Computed values

We ran r2SCAN on Os on Si's site in alpha-quartz SiO2 (space group P3221) (net spin 2 μB at charge -2 and 3 μB at charge -3) (remark: an unsure charge correction) and found that its configuration coordinate displacement ΔQ for the -2/-3 transition is 4.08 amu^½ Å and its largest single-atom relaxation between charge states -2 and -3 is 0.35 angstrom.
We ran ωB97M-V//ωB97X-D3(BJ) on the gas-phase dissociation MoCp2F⁺ → MoCp2 + F⁺ (remark: not checked against measurements) and found that its reaction energy for dissociation at 0 K is 15.82 eV.
When an O atom (bonded to 1 In and 2 Zn; 3.22 Å from the defect) at an O vacancy (charge 0; the missing O was bonded to 2 In and 1 Zn; nearest metals In at 1.7 Å, Zn at 2.0 Å, In at 2.2 Å, In at 3.1 Å and Zn at 3.8 Å) in amorphous In-Zn oxide (In:Zn = 1:1) is calculated with LAK on r²SCAN geometries (remark: such values missed their lab check; a learned potential made the glass), the ¹⁷O NMR quadrupolar coupling parameter C_Q is 3.93 MHz.
When Al(Me-amd)(C₂H₅)₂* dissociation into Al(Me-amd)(C₂H₅)* and C₂H₅* on Al/Rh-terminated RhAl(110) (Me-amd: N,N'-dimethylacetamidinate) is calculated with RPBE//rev-vdW-DF2 (remark: the reactant is unbound in this method, so this means little; the top lies below the separated reactants or products), the intrinsic activation energy of the surface step, from the adsorbed reactant is -0.02 eV.